Q: What does r²SCAN give for a Ga atom (bonded to 4 O; 3.86 Å from the defect) at interstitial H (charge -1; as H on metal; nearest metals Ga at 1.6 Å, Zn at 3.0 Å, In at 3.0 Å, Zn at 3.1 Å and Ga at 3.2 Å) in a-InGaZnO4 cooled at a rate of 270 × 10¹² K/s (remark: not checked against measurements; a learned potential made the glass; usually not the lowest form at this charge; includes a lasting rearrangement of the glass; without the cell's charged background, about 0.2 eV higher per unit of positive charge; with the core hole its sign may differ)?
A: The initial-state Ga 1s binding energy relative to the average for gallium in the defect-free film is 0.23 eV and the Ga 1s BE shift (initial state only, same atom, defective minus pristine) is 0.04 eV.